Compound, Case, Functional, "E(cation, optimized) − E(cation, neutral geometry) [eV]"
gaseous SbMe2(OiPr), name: isopropoxodimethylantimony, ωB97M-V//ωB97X-D3(BJ), -0.54
gaseous SeMe(tBu), name: (tert-butyl)(methyl)selenium, ωB97M-V//ωB97X-D3(BJ), -0.07
gaseous Mg(NEtMe)2, name: bis(ethylmethylamido)magnesium, ωB97M-V//ωB97X-D3(BJ), -0.23